Calculated properties

compound  case  method  remark  result
substitutional nitrogen impurity (N_O) in amorphous In-Ga-Zn-O of composition In:Ga:Zn = 5:1:6  on a fourfold-coordinated O site with Zn (1.94, 1.97, 2.03 Å) and In (2.10 Å) neighbors in the pristine host  DD-PBE0  a learned potential made the glass; not checked against measurements, and a related check on crystals missed; one site in one model  reaction energy of filling the O vacancy (negative if favourable) (from ½N2, charge 0 when empty and -1 when filled, Fermi level at the conduction band minimum) 0.84 eV; reaction energy of filling the O vacancy (negative if favourable) (from ½N2, charge +2 when empty and -1 when filled, Fermi level at the conduction band minimum) 0.84 eV
Cl on O's site in amorphous In-Zn oxide (In:Zn = 2:1)  at an O site originally bonded to Zn at 2.07 Å, Zn at 2.10 Å, In at 2.17 Å, In at 2.32 Å  HSE06 (relaxed in HSE06)  a learned potential made the glass; not checked against measurements; one site in one model  reaction energy of filling the O vacancy (negative if favourable) (from ½Cl2, charge +2 when empty and +1 when filled, Fermi level at the conduction band minimum) -1.67 eV
fluorine substituting for oxygen in amorphous indium zinc oxide with In:Zn = 1:2  on a fourfold-coordinated O site with Zn (1.92, 1.99, 2.08 Å) and In (2.10 Å) neighbors in the pristine host  r2SCAN  a learned potential made the glass; not checked against measurements; one site in one model; a lower form of another sort isn't counted  reaction energy of filling the O vacancy (negative if favourable) (from ½F2, charge 0 when empty and +1 when filled, Fermi level at the conduction band minimum) -4.04 eV; reaction energy of filling the O vacancy (negative if favourable) (from ½F2, charge +2 when empty and +1 when filled, Fermi level at the conduction band minimum) -3.26 eV
substitutional nitrogen impurity (N_O) in amorphous In-Ga-Zn-O of composition In:Ga:Zn = 3:2:1  O site, original bond lengths Ga–O 1.89 Å, Zn–O 1.94 Å, In–O 2.18 and 2.49 Å  HSE06 (relaxed in HSE06)  a learned potential made the glass; not checked against measurements, and a related check on crystals missed; one site in one model  reaction energy of filling the O vacancy (negative if favourable) (from ½N2, charge 0 when empty and -1 when filled, Fermi level at the conduction band minimum) -0.08 eV; reaction energy of filling the O vacancy (negative if favourable) (from ½N2, charge +2 when empty and -1 when filled, Fermi level at the conduction band minimum) -0.22 eV
Cl on O's site in amorphous Ga-Zn oxide (Ga:Zn = 1:5)  at an O site originally bonded to Ga at 1.80 Å, Ga at 1.82 Å, Zn at 1.96 Å  HISS  a learned potential made the glass; not checked against measurements; one site in one model  reaction energy of filling the O vacancy (negative if favourable) (from ½Cl2, charge 0 when empty and +1 when filled, Fermi level at the conduction band minimum) -0.26 eV; reaction energy of filling the O vacancy (negative if favourable) (from ½Cl2, charge +2 when empty and +1 when filled, Fermi level at the conduction band minimum) -2.76 eV
substitutional chlorine impurity (Cl_O) in amorphous In-Ga-Zn-O of composition In:Ga:Zn = 2:1:2  O site, original bond lengths Ga–O 1.94 Å, Zn–O 1.98 and 1.99 Å, In–O 2.22 Å  HSE06  a learned potential made the glass; not checked against measurements; one site in one model  reaction energy of filling the O vacancy (negative if favourable) (from ½Cl2, charge 0 when empty and +1 when filled, Fermi level at the conduction band minimum) -2.16 eV; reaction energy of filling the O vacancy (negative if favourable) (from ½Cl2, charge +2 when empty and +1 when filled, Fermi level at the conduction band minimum) -2.30 eV
N occupying the oxygen site in a-InGaZnO4  O site, original bond lengths Ga–O 1.90 Å, Zn–O 2.13 Å, In–O 2.18 and 2.25 Å  HSE06  a learned potential made the glass; not checked against measurements, and a related check on crystals missed; one site in one model  reaction energy of filling the O vacancy (negative if favourable) (from ½N2, charge 0 when empty and -1 when filled, Fermi level at the conduction band minimum) 0.05 eV; reaction energy of filling the O vacancy (negative if favourable) (from ½N2, charge +2 when empty and -1 when filled, Fermi level at the conduction band minimum) -0.05 eV
F occupying the oxygen site in a-In2O3  O site, d(In–O) = 2.09, 2.14, 2.17 Å in the defect-free cell  HSE06  a learned potential made the glass; not checked against measurements; one site in one model  reaction energy of filling the O vacancy (negative if favourable) (from ½F2, charge +2 when empty and +1 when filled, Fermi level at the conduction band minimum) -3.12 eV
fluorine substituting for oxygen in amorphous gallium zinc oxide with Ga:Zn = 1:2  4-fold O site, pre-defect Zn–O distances 1.95/1.97/2.00/2.02 Å  r2SCAN  a learned potential made the glass; not checked against measurements; one site in one model  reaction energy of filling the O vacancy (negative if favourable) (from ½F2, charge 0 when empty and +1 when filled, Fermi level at the conduction band minimum) -4.79 eV; reaction energy of filling the O vacancy (negative if favourable) (from ½F2, charge +2 when empty and +1 when filled, Fermi level at the conduction band minimum) -4.75 eV
nitrogen substituting for oxygen in amorphous indium gallium oxide with In:Ga = 1:5  O site, d(Ga–O) = 1.83, 1.95, 1.95 Å in the defect-free cell  HISS  a learned potential made the glass; not checked against measurements, and a related check on crystals missed; one site in one model  reaction energy of filling the O vacancy (negative if favourable) (from ½N2, charge 0 when empty and -1 when filled, Fermi level at the conduction band minimum) -0.83 eV; reaction energy of filling the O vacancy (negative if favourable) (from ½N2, charge +2 when empty and -1 when filled, Fermi level at the conduction band minimum) -1.33 eV
fluorine substituting for oxygen in amorphous indium zinc oxide with In:Zn = 1:1  nearest neighbors of the original O atom: Zn (1.95 Å), In (2.07 Å), Zn (2.08 Å), In (2.14 Å)  HISS  a learned potential made the glass; not checked against measurements; one site in one model  reaction energy of filling the O vacancy (negative if favourable) (from ½F2, charge 0 when empty and +1 when filled, Fermi level at the conduction band minimum) -4.52 eV; reaction energy of filling the O vacancy (negative if favourable) (from ½F2, charge +2 when empty and +1 when filled, Fermi level at the conduction band minimum) -5.39 eV
substitutional fluorine impurity (F_O) in amorphous In-Ga-Zn-O of composition In:Ga:Zn = 2:1:3  at an O position whose bonds measured 1.94 and 1.97 Å to Zn and 2.12 and 2.27 Å to In before the defect was created  HISS  a learned potential made the glass; not checked against measurements; one site in one model  reaction energy of filling the O vacancy (negative if favourable) (from ½F2, charge 0 when empty and +1 when filled, Fermi level at the conduction band minimum) -4.32 eV; reaction energy of filling the O vacancy (negative if favourable) (from ½F2, charge +2 when empty and +1 when filled, Fermi level at the conduction band minimum) -4.65 eV
fluorine substituting for oxygen in amorphous gallium zinc oxide with Ga:Zn = 2:1  O site, d(Ga–O) = 1.87, 1.90, 1.94 Å in the defect-free cell  r2SCAN  a learned potential made the glass; not checked against measurements; one site in one model  reaction energy of filling the O vacancy (negative if favourable) (from ½F2, charge 0 when empty and +1 when filled, Fermi level at the conduction band minimum) -3.81 eV; reaction energy of filling the O vacancy (negative if favourable) (from ½F2, charge +2 when empty and +1 when filled, Fermi level at the conduction band minimum) -4.60 eV
substitutional fluorine impurity (F_O) in amorphous In-Ga-Zn-O of composition In:Ga:Zn = 1:3:2  O site, d(Ga–O) = 1.87, 1.87, 1.88 Å in the defect-free cell  HISS  a learned potential made the glass; not checked against measurements; one site in one model  reaction energy of filling the O vacancy (negative if favourable) (from ½F2, charge 0 when empty and +1 when filled, Fermi level at the conduction band minimum) -4.10 eV; reaction energy of filling the O vacancy (negative if favourable) (from ½F2, charge +2 when empty and +1 when filled, Fermi level at the conduction band minimum) -5.86 eV
nitrogen substituting for oxygen in amorphous indium gallium oxide with In:Ga = 1:1  at the oxygen site bound to gallium at 1.84 and 1.86 Å and to indium at 2.08 Å before defect formation  r2SCAN  a learned potential made the glass; not checked against measurements, and a related check on crystals missed; one site in one model  reaction energy of filling the O vacancy (negative if favourable) (from ½N2, charge 0 when empty and -1 when filled, Fermi level at the conduction band minimum) 0.58 eV; reaction energy of filling the O vacancy (negative if favourable) (from ½N2, charge +2 when empty and -1 when filled, Fermi level at the conduction band minimum) 1.67 eV
substitutional fluorine impurity (F_O) in amorphous In-Ga-Zn-O of composition In:Ga:Zn = 1:3:6  at the oxygen site bound to gallium at 1.82 and 1.90 Å and to zinc at 2.02 Å before defect formation  HSE06 (relaxed in HSE06)  a learned potential made the glass; not checked against measurements; one site in one model  reaction energy of filling the O vacancy (negative if favourable) (from ½F2, charge 0 when empty and +1 when filled, Fermi level at the conduction band minimum) -4.10 eV; reaction energy of filling the O vacancy (negative if favourable) (from ½F2, charge +2 when empty and +1 when filled, Fermi level at the conduction band minimum) -4.79 eV